DFT results

With r2SCAN on PBEsol geometries, we obtain for O atoms randomly occupying interstitial sites in CoSi (P2_13, cubic) (concentration of 3.1 per 100 lattice sites, magnetic moments initialized parallel) (remark: this functional tends to overestimate metals' moments) an average local moment magnitude of 0.07 μ_B and a maximum absolute atomic magnetic moment of 0.96 μ_B.
With LDA on PBEsol geometries, we obtain for randomly located silicon vacancy defects (V_Si) in FeSi2 (P4/mmm, tetragonal) (9% of Si sites or 6.2 defects per 100 total sites, initial magnetic moments parallel) (remark: not fully relaxed) an average local moment magnitude of 0.01 μ_B and a maximum absolute atomic magnetic moment of 0.99 μ_B.